Computed values

- the reaction Rh(CH2CHCH2)(CO)2* → Rh(CH2CHCH2)(CO)* + CO* on Si-terminated MnP-type RhSi(011) (axes b < a < c) precovered with 20.2 Rh per nm², 1.58 nm² cell: optB88-vdW//rev-vdW-DF2 (remark: the same calculation in rev-vdW-DF2 missed its lab check on clean surfaces' barriers; the surface itself rearranges; the clean surface's value is doubtful; it binds differently on the clean surface) transition-state destabilisation relative to the clean surface, both energies referenced to the gas (positive = less stable) -2.04 eV
- wurtzite AlN (P6_3mc), vacancy–hafnium complex (v_Al–Hf_Al), charge 0, spin 1, about Cs symmetry, nucleus: Al with 4 N at 1.87 to 1.89 Å, 1.89 Å from the atom with the most spin, mean of 2 alike: hybrid DFT (HSE06) (remark: the isotropic part lacks core polarization) ²⁷Al isotropic hyperfine coupling constant -12.8 MHz, axial part b of the aluminum-27 hyperfine interaction (A∥ = A_iso + 2b) 0.66 MHz
- β-Si3N4 (P63/m), Al on Si's site next to Al on Si's site, charge -1, spin 1/2, about Cs symmetry, nucleus: Si with 4 N at 1.69 to 1.75 Å, 4.4 Å from the atom with the most spin, mean of 2 alike: r2SCAN on HSE06 geometries local spin population from Voronoi analysis 0.000 electrons
- HfZrO4 (Pc), hydrogen–tantalum complex (H_i–Ta_Hf), net spin 0 μB at charge +2 and 1 μB at charge +1: hybrid DFT (HSE06) (remark: one charge is never the lowest (negative U); the pair isn't bound at some charges) ΔQ (+2/+1) 1.62 amu^½ Å, maximum ionic displacement between the +2 and +1 charge states 0.11 Å
- the reaction N2H4* → 2 NH2* on Mo(110) precovered with 4.5 N(CH3)2 per nm², 1.12 nm² cell: r2SCAN+rVV10//rev-vdW-DF2 (remark: the same calculation in rev-vdW-DF2 missed its lab check on clean surfaces' barriers; the barrier may be too high, as the path starts above the reactants' lowest state; the layer rearranges into a higher form than its reference, and a lower one may exist) transition-state destabilisation relative to the clean surface, both energies referenced to the gas (positive = less stable) 1.62 eV
- α-quartz SiO2 (P3_221), cadmium-for-silicon substitution (Cd_Si), charge -1, spin 1/2, about C1 symmetry, nucleus: O with 1 Si at 1.57 Å and 1 Cd at 2.05 Å, 2.97 Å from the atom with the most spin: r2SCAN on HSE06 geometries (remark: in a test radical the isotropic part was over 25% off the all-electron value) a_iso(¹⁷O) -13.3 MHz, anisotropic part b of the ¹⁷O hyperfine interaction (A∥ = a_iso + 2b) -15.1 MHz
- AlH(CH3)Cl adsorbate on NiAl(100), Al-terminated: rev-vdW-DF2 (remark: this method missed its lab check) adsorption energy ΔE_ads (exothermic negative) -2.53 eV, reaction energy to form it from solid aluminum and gaseous CH4, HCl and H2 -2.56 eV
- amorphous In-Ga-Zn oxide (In:Ga:Zn = 2:1:2), O atom (bonded to 3 In and 1 Zn; 3.41 Å from the defect) at interstitial H (charge +1; as a hydroxyl; nearest metals Zn at 2.5 Å, Zn at 2.5 Å, Ga at 2.5 Å, In at 2.7 Å and In at 3.2 Å): HSE06 on r2SCAN geometries (remark: such values missed their lab check; a learned potential made the glass) C_Q(¹⁷O) 2.60 MHz
- MeOH adsorbed on Si(100)-(2×1), with one Br on each dimer atom, coverage 0.85 per nm², intact: ωB97M-V//r2SCAN+rVV10 (remark: not checked against measurements) adsorbate binding energy E_b (more negative = stronger binding) -0.26 eV
- gas-phase dissociative electron attachment e⁻ + AcOnBu → CH3C(O)OCH2⁻ + nPr, parent molecule: butyl acetate: CCSD(T)//ωB97X-D3(BJ) (remark: not checked against measurements) thermodynamic threshold energy at 0 K 3.24 eV
- reaction Ni(tmeda)Cl2(g) + CH3CH2OH(g) → Ni(s) + tmeda(g) + CH3CHO(g) + 2 HCl(g), tmeda: tetramethylethylenediamine: ωB97M(2) with measured sublimation enthalpies (remark: the same calculation in ωB97M-V missed its lab check) heat of reaction at 298 K (ΔH) 2.19 eV
- monoclinic HfO2 (P2_1/c), osmium-for-hafnium substitution (Os_Hf), charge -3, spin 1/2, about C1 symmetry, nucleus: O with 1 Os at 2.01 Å and 3 Hf at 2.07 to 2.22 Å, 2.01 Å from the atom with the most spin: DD-PBE0 on HSE06 geometries (remark: this charge is never the stable one; the sign means little, as η is near 1) ¹⁷O nuclear quadrupole coupling e²Qq/h 1.77 MHz
- amorphous In-Ga-Zn oxide (In:Ga:Zn = 1:1:2), 36 Zn atoms, defect-free, quenched sample 7: r2SCAN with semicore states (remark: such values missed their lab check; a learned potential made the glass) average magnitude of the ⁶⁷Zn quadrupole coupling constant C_Q over all Zn atoms 25.7 MHz, mean abs(C_Q) of ⁶⁷Zn (33 sites, Zn–O CN = 4) 25.3 MHz
- clean TiN(100) surface, ordered monolayer of the carboxylic acid C12H22O2 (R-COOH → RCOO* + ½ H2, R = undec-10-enyl), 4.48 molecules per nm², 2 per cell: rev-vdW-DF2 (remark: not checked against measurements) per-molecule reaction energy ΔE_r (from the uncoated surface and gaseous reactant, ΔE_r < 0 favorable) -3.13 eV, energy change per unit area on reaction of the gas with the uncoated surface (negative if energy is released) -14.0 eV/nm², WF of the uncoated surface 3.19 eV
- hydroxylated hexagonal La2O3(0001), with 10.0 OH per nm², Ta atom (in C6H18N3Ta; bonded to 3 N, and to 3 O of the surface) of the adsorbed product of the step O-H* + O-Ta(NMe2)4* → (O)2Ta(NMe2)3* + HNMe2 (earlier: Ta(NMe2)5 binds at O-H and loses NMe2 as HNMe2), coverage 0.83 per nm²: r2SCAN on r2SCAN+rVV10 geometries (remark: one of several forms of this termination; the surface is metastable, as it has a lower form; the product may have lower forms) Bader charge on Ta in the ground state 2.74 e
- deposition of TiSi(s) from TiBr4(g) and 3 SiH3CH3(g), releasing 2 SiBr2(g), 3 H2(g) and 3 CH4(g): CCSD(T) with measured sublimation enthalpies and rev-vdW-DF2's formation energy of the solid heat of reaction at 298 K (ΔH) 1.93 eV
- reaction CH* → C* + H* on Al-terminated Ni2Al3(10-11): r2SCAN+rVV10//rev-vdW-DF2 (remark: the same calculation in rev-vdW-DF2 missed its lab check) energy barrier for the surface reaction from the adsorbed initial state 2.11 eV
- reaction Ti(N(CH3)2)2Cl2* + SiH3* → Ti(N(CH3)2)2Cl* + SiH3Cl* on Si/Ti-terminated Ti5Si3(0001): RPBE//rev-vdW-DF2 (remark: this method puts whole depositions too far uphill; the program warned about an electronic state) energy change of the surface reaction, each species adsorbed on its own 0.07 eV
- α-Al2O3, calcium-for-aluminum substitution (Ca_Al), charge +2, spin 3/2, about C3 symmetry, nucleus: O with 3 Al at 1.87 to 1.95 Å, 1 O at 2.14 Å and 1 Ca at 2.16 Å, 2.14 Å from the atom with the most spin, mean of 3 alike: hybrid DFT (HSE06) (remark: the ground state is unsure) a_iso(¹⁷O) -21.4 MHz, anisotropic part b of the ¹⁷O hyperfine interaction (A∥ = a_iso + 2b) -24.7 MHz, ¹⁷O nuclear quadrupole coupling e²Qq/h -7.12 MHz, η_Q 0.27, local spin population from Voronoi analysis 0.445 electrons, local s-channel spin population (PAW-sphere projection) 0.011 electrons
- Ir(hexafluoroacetylacetonate)* + O* → Ir* + CF3C(O)2CHC(CF3)O* on Ir(100), hfac: hexafluoroacetylacetonate: rev-vdW-DF2 (remark: this method puts whole depositions too far uphill) energy change of the surface reaction, each species adsorbed on its own 0.44 eV
- β-Ga2O3 (C2/m), magnesium–germanium complex (Mg_Ga–Ge_Ga), charge +1, spin 1/2, on the Ga site with 4 O at a mean 1.84 Å and the Ga site with 6 O at a mean 2.00 Å, about C1 symmetry, nucleus: Ga with 4 O at 1.82 to 1.90 Å, 1.9 Å from the atom with the most spin, the lower in isotropic coupling's size of 2 such: hybrid DFT (HSE06) (remark: the isotropic part lacks core polarization) ⁶⁹Ga principal hyperfine coupling constant (smallest in magnitude) -54.4 MHz, ⁶⁹Ga A-tensor eigenvalue of intermediate magnitude -55.6 MHz, largest-magnitude principal value of the ⁶⁹Ga hyperfine tensor -57.2 MHz
- ZrCl4 adsorbed on graphite(0001), coverage 0.77 per nm², intact: RPBE-D3//r2SCAN+rVV10 (remark: not checked against measurements) adsorbate binding energy E_b (more negative = stronger binding) -0.45 eV
- (110) silicon with HfO2 over an interlayer of SiO2, O vacancy (charge +2; 3.5 Å into the amorphous HfO2 from the SiO2/HfO2 interface nearest the channel's upper face; nearest its centre are O at 1.3 Å, Hf at 2.0 Å and Hf at 2.0 Å) in a stack: PBEsol on HSE06 geometries (remark: atoms' shifts narrowly missed their lab check; one small model of the interface; includes a wider rearrangement of the stack; atoms move off their sites; the defect has rebonded away from its first site) defect-induced initial-state ΔE_B(O 1s) for one atom at a distance of 2.7 Å from the defect center 0.18 eV, defect-induced initial-state ΔE_B(Hf 4f) for one atom at a distance of 2.7 Å from the defect center 0.14 eV, change in O 1s binding energy on introducing the defect (initial-state model, single atom, lower in value of 2 kinds of site 3.0 Å from the defect centre) 0.25 eV, initial-state ΔBE(O 1s) due to the defect (single atom, higher ΔBE of 2 site types 3.0 Å from defect center) 0.39 eV, defect-induced initial-state ΔE_B(Hf 4f) for one atom at a distance of 3.2 Å from the defect center 0.49 eV, defect-induced initial-state ΔE_B(O 1s) for one atom at a distance of 3.2 Å from the defect center 0.24 eV
- bare GaAs(110), C atom (bonded to 3 H and Al; C-Al 1.97 Å) of intact adsorbed AlMe2Cl, coverage 0.74 per nm²: r2SCAN ΔSCF on r2SCAN+rVV10 geometries (remark: its lab check passed, but had no case like this) C 1s BE (vs. E_vac of the adsorbate-free surface, one-point calibration to experiment) 288.17 eV